According to ωB97M(2)//PBE0-D3(BJ), the gas-phase reaction BMe2(O2CH) → BHMe2 + CO2 (remark: not checked against measurements) has a ΔH_rxn at 298 K of 75.8 kJ/mol.

At the CCSD(T)//ωB97X-D3(BJ) level, the reaction of ScCl₃ with HI to form ScCl₂I and HCl in the gas phase (remark: the same calculation in ωB97M-V missed its lab check on transition metals' reaction enthalpies) shows a ΔrH(298 K) of 9.1 kJ/mol.

According to ωB97M(2)//PBE0-D3(BJ), the gas-phase reaction BH2(iBu) → BH3 + Me2C=CH2 (remark: not checked against measurements) has a ΔH_rxn at 298 K of 122.6 kJ/mol.

At the PW6B95-D3(BJ)//ωB97X-D3(BJ) level, the formation of Ta(N(CH₃)₂)I4 and SiH₃I from TaI₅ and SiH₃N(CH₃)₂ by gas-phase ligand exchange (remark: not checked against measurements) shows a ΔrH(298 K) of -34.5 kJ/mol.

At the CCSD(T)//PBE0-D3(BJ) level, the gas-phase reaction AlH2(hfac) → AlH(hfac) + H (hfac: hexafluoroacetylacetonate) (remark: not checked against measurements) shows a ΔrH(298 K) of 265.9 kJ/mol.

According to r²SCAN-D4//PBE0-D3(BJ), the gas-phase reaction cod → cyclo[CH2CHCHCH2CHCHCHCH] + H2 (cod: 1,5-cyclooctadiene) (remark: not checked against measurements) has a ΔrH(298 K) of 106.9 kJ/mol.

According to ωB97M-V//PBE0-D3(BJ), the gas-phase reaction Ti(vinyl)4 → TiH(vinyl)3 + C2H2 (remark: not checked against measurements) has a ΔH_rxn at 298 K of 162.9 kJ/mol, a ΔG (298 K, 1 bar) of 136 kJ/mol, a ΔG (500 K, 1 bar) of 114 kJ/mol and a ΔG (700 K, 1 bar) of 91 kJ/mol.

At the PW6B95-D3(BJ)//ωB97X-D3(BJ) level, the gas-phase protolysis WOF4 + HCOOH → WO(HCOO)F3 + HF (remark: the same calculation in ωB97M-V missed its lab check on transition metals' reaction enthalpies) shows a ΔrH(298 K) of 16.6 kJ/mol.

According to PBE0-D3(BJ), the gas-phase reaction Mo(OiPr)5 → MoH(OiPr)4 + Me2CO (remark: not checked against measurements) has a ΔH_rxn at 298 K of 165.9 kJ/mol and a ΔS_rxn at 298 K and 1 bar of 199 J/(mol K).

According to CCSD(T)//PBE0-D3(BJ), the gas-phase reaction Ir(EtCp)(cod) → Ir(EtCp) + cod (cod: 1,5-cyclooctadiene) (remark: not checked against measurements) has a ΔrH(298 K) of 506.7 kJ/mol.

According to ωB97M(2)//PBE0-D3(BJ), the gas-phase reaction AlH2Ph → AlH + C6H6 (remark: not checked against measurements) has a ΔH_rxn at 298 K of 121.5 kJ/mol.

At the r²SCAN-D4//ωB97X-D3(BJ) level, the gas-phase reaction Al(CH3CH(CH3)O)(CH3)2 + Si(OCH3)(OSiH3)3 → Al(OSi(OSiH3)3)(CH3CH(CH3)O)(CH3) + C2H6 (second reactant: a molecular model of a methoxy group; surface modeled: silica) (remark: not checked against measurements; the new group bends back onto the metal, which a surface may not allow) shows a ΔrH(298 K) of -225.1 kJ/mol.